| compound | case | theory | remark | QCC C_Q for In-115 [MHz] | asymmetry parameter η of the electric field gradient tensor |
|---|---|---|---|---|---|
| reduced-density amorphous InGaZnO₄ (ρ = 5.53 g cm⁻³) | In atom (bonded to 6 O; 3.54 Å from the defect) at an O vacancy holding two H (charge +2; as one H on metal and a hydroxyl; the missing O was bonded to 3 In and 1 Ga; nearest metals Ga at 1.9 Å, In at 2.3 Å, In at 2.4 Å, In at 2.6 Å and In at 3.5 Å) | r2SCAN | such values missed their lab check, which had only other elements; a learned potential made the glass; includes a lasting rearrangement of the glass; the sign means little, as η is near 1 | 208 | 0.94 |